Simulation summary

Calculations on one zirconium atom substituting for silicon in the uppermost plane of the silicon-terminated (112) face of tetragonal MoSi$_2$ with rev-vdW-DF2 yield a height h of Zr above the top atoms of the bare surface of 0.33 Å, a Zr off-centering distance of 0.39 Å, a shortest d(Zr–Mo) of 2.64 Å, a shortest d(Zr–Si) of 2.74 Å, a net charge on zirconium (Bader partitioning) of 1.18 e and a maximum atomic displacement d$_{max}$ in the host of 0.17 Å.
Calculations on Zr in place of one Ni atom 0.2 Å below the Al/Ni-terminated NiAl(110) surface with rev-vdW-DF2 yield a height h of Zr above the top atoms of the bare surface of 0.55 Å, a Zr off-centering distance of 0.75 Å, a shortest d(Zr–Al) of 2.71 Å, a shortest d(Zr–Ni) of 2.96 Å, a net charge on zirconium (Bader partitioning) of 0.68 e and a maximum atomic displacement d$_{max}$ in the host of 0.20 Å.